BEEF-vdW predicts that Ba4CuAuAs2 (P4/mmm) has an electron effective mass of 0.16 electron masses.